The (101) face of cesium hydrosulfide (CsHS) (space group I4/m) (t_film = 6.0 Å) was studied in HSE06 hybrid DFT, where its surface energy equals 0.15 J/m2.

the Al3RhS6 (11-20) surface (space group R-3) (t_film = 9.0 Å) was studied in HISS (remark: doubtful: it includes the strain energy of another functional's geometry), where its surface energy equals 0.74 J/m2.

The (100) surface of InAl5As6 (space group C2) (18.3 Å film) was studied in DFT-LDA (remark: doubtful: it includes the strain energy of another functional's geometry), where its surface energy equals 0.94 J/m2.

the TeSe (100) surface (space group P2_12_12_1) (t_film = 9.5 Å) was studied in DFT (PBEsol), where its surface energy equals 0.19 J/m2.

Within r2SCAN meta-GGA, the Pd5Sc4Y (110) surface (space group P4/mmm) (t_film = 9.4 Å) is found to have a surface energy of 1.20 J/m2.

The (010) surface of KAuCl2 (space group C2/m) (14.8 Å film) was studied in DFT-LDA (remark: doubtful: it includes the strain energy of another functional's geometry), where its surface energy equals 0.18 J/m2.

Within GAM, the RuMo2TiN4 (11-20) surface (space group P-3m1) (t_film = 7.1 Å) (remark: doubtful: it includes the strain energy of another functional's geometry) is found to have a surface energy of 1.66 J/m2.

the Au2Sr2Sb (100) surface (space group Immm) (t_film = 11.4 Å) was studied in BLYP, where its surface energy equals 0.56 J/m2.

Within PET-MAD-S 1.6 (machine-learned potential), the VHf6As2 (10-10) surface (space group P-62m) (t_film = 12.7 Å) is found to have a surface energy of 1.64 J/m2.

The (110) surface of LaPtAs (space group I41md) (4.5 Å film) was studied in WC (remark: doubtful: it includes the strain energy of another functional's geometry), where its surface energy equals 1.20 J/m2.

the TlRbCsSb (010) surface (space group Imm2) (t_film = 6.2 Å) was studied in r2SCAN meta-GGA, where its surface energy equals 0.15 J/m2.

Within HSE06 hybrid DFT, the InZnMg (11-20) surface (space group P-6m2) (t_film = 6.9 Å) (remark: doubtful: it includes the strain energy of another functional's geometry) is found to have a surface energy of 0.59 J/m2.

Within GAM, the ordered Cd0.2Hg0.8S0.2Te0.8 (100) surface (space group Imm2) (t_film = 6.8 Å) (remark: doubtful: it includes the strain energy of another functional's geometry) is found to have a surface energy of 0.14 J/m2.

the Ge3Si2C (11-20) surface (space group P3m1) (t_film = 3.7 Å) was studied in r2SCAN+rVV10 (remark: doubtful: it includes the strain energy of another functional's geometry), where its surface energy equals 0.65 J/m2.

The (100) surface of CrPtNi3 (space group C2/m) (6.3 Å film) was studied in WC (remark: doubtful: it includes the strain energy of another functional's geometry), where its surface energy equals 2.68 J/m2.

Within PBEsol+D3, the ordered CaCu2Si0.5Ge0.5 (10-10) surface (space group P-3m1) (t_film = 3.5 Å) (remark: doubtful: it includes the strain energy of another functional's geometry) is found to have a surface energy of 1.65 J/m2.

The (100) face of rammelsbergite (nickel diarsenide) (space group Pnnm) (t_film = 11.8 Å) was studied in DFT-LDA (remark: doubtful: it includes the strain energy of another functional's geometry), where its surface energy equals 1.59 J/m2.

Within HSE06 hybrid DFT, the Cu2LaP2 (100) surface (space group I4/mmm) (t_film = 11.6 Å) (remark: doubtful: it includes the strain energy of another functional's geometry) is found to have a surface energy of 1.16 J/m2.

Within DFT-LDA, the (0001) surface of Fe2Co2Ge (space group R-3m) (4.1 Å film) (remark: doubtful: it includes the strain energy of another functional's geometry) is found to have a surface energy of 2.88 J/m2.

Within r2SCAN+SOC, the (110) surface of MoP (space group I41md) (7.9 Å film) is found to have a surface energy of 2.03 J/m2.

Within HSE06 hybrid DFT, the In5YLa4 (110) surface (space group P4/mmm) (t_film = 10.8 Å) (remark: doubtful: it includes the strain energy of another functional's geometry) is found to have a surface energy of 0.84 J/m2.

Within EAM (force field), the MoTi2 (001) surface (space group I4/mmm) (t_film = 4.7 Å) is found to have a surface energy of 1.44 J/m2.

the AuPd2 (001) surface (space group C2/c) (t_film = 11.6 Å) was studied in PET-MAD-S 1.6 (machine-learned potential), where its surface energy equals 1.23 J/m2.

Within optB88-vdW, the (110) surface of Cd2SPo (space group I-42d) (6.7 Å film) (remark: doubtful: it includes the strain energy of another functional's geometry) is found to have a surface energy of 0.45 J/m2.